First-principles data

compound	symmetry	method	result
Zr2Ba5O9	P2/c	HSE06	computed band gap 4.53 eV
Si2P4O3F2	P21	r2SCAN+rVV10 with independent particles and HSE06's gap	electronic permittivity by independent particles 5.65; spread of the onset of absorption between polarisations 1.58 eV; limiting solar efficiency of a film 500 nm thick 30.0 %; absorption coefficient at 589 nm 5.27 per μm
TiGeO3	R-3	r2SCAN+rVV10	volume 13.8 Å³ per atom
skutterudite Ru4LaSb12	-	r2SCAN	energy of formation -0.41 eV per atom